Simulation summary

At the EAM (force field) level, WPt5 [R32] shows a lowest optical phonon at the zone centre (negative if imaginary) of 49.35 cm⁻¹.
At the PET-OMat-S (machine-learned potential) level, rock-salt VC [Fm-3m] (+1.12% shear strain between [110] and [001]) shows a lowest optical phonon at the zone centre (negative if imaginary) of 559.1 cm⁻¹.
At the SevenNet-l3i5 (machine-learned potential) level, Ca2ZrTiO6 [C2/m] shows a lowest optical phonon at the zone centre (negative if imaginary) of 57.12 cm⁻¹.
At the GGA-PBEsol level, TiMnCoSn [F-43m] (+3% biaxial strain in the (001) plane) shows a lowest optical phonon at the zone centre (negative if imaginary) of 193.0 cm⁻¹.
At the HSE level, alpha-PbO2-type GeO2 (under +1.8% shear between [001] and [010]) shows a lowest optical phonon at the zone centre (negative if imaginary) of 196.3 cm⁻¹.
According to rVV10, Br2 Cl1 Sb1 [P1] (remark: doubtful: it relaxed to a cell whose proportions differ from the given one's by over 8%) has a lowest optical phonon at the zone centre (negative if imaginary) of 40.35 cm⁻¹.
At the HSE level, Cu1 Hf1 Pd3 Zn1 [R3m] shows a lowest optical phonon at the zone centre (negative if imaginary) of -78.35 cm⁻¹.
According to r²SCAN+rVV10, Ge1 Pb1 Se2 Sn2 Te2 [Pm] (biaxially strained by +1.6% in the (001) plane) has a lowest optical phonon at the zone centre (negative if imaginary) of 24.57 cm⁻¹.
According to AM05, Mg2Cd2S3Te [Cmmm] has a lowest optical phonon at the zone centre (negative if imaginary) of 43.25 cm⁻¹.
At the rigid-ion Morse (force field) level, Sr2ZrTiO6 [C2/m] shows a lowest optical phonon at the zone centre (negative if imaginary) of 21.10 cm⁻¹.
According to SevenNet-l3i5+D3(BJ) (machine-learned potential), ordered Mg0.5Hg0.5Se0.75Te0.25 [P3m1] (biaxially strained by +2% in the (0001) plane) has a lowest optical phonon at the zone centre (negative if imaginary) of 18.78 cm⁻¹.
At the GGA-PBEsol level, Co1 Cu1 Ti1 W1 [Pmmm] (under uniaxial strain of -1% in the [001] direction) shows a lowest optical phonon at the zone centre (negative if imaginary) of 131.4 cm⁻¹.
According to HSE, Cl1 Cs1 O2 [C2/c] has a lowest optical phonon at the zone centre (negative if imaginary) of 22.41 cm⁻¹.
According to rVV10, Ge1 Sb1 Se3 [R-3] (+1% axial strain along [1-100] at fixed cross-section) has a lowest optical phonon at the zone centre (negative if imaginary) of 34.87 cm⁻¹.
According to r²SCAN, ordered Mn3In0.5Ga0.5C [Fm-3m] (under uniaxial strain of +1% in the [001] direction) has a lowest optical phonon at the zone centre (negative if imaginary) of 102.8 cm⁻¹.
According to r²SCAN, B2 Ni1 Y1 [Amm2] (under uniaxial strain of +0.75% in the [100] direction) has a lowest optical phonon at the zone centre (negative if imaginary) of 144.7 cm⁻¹.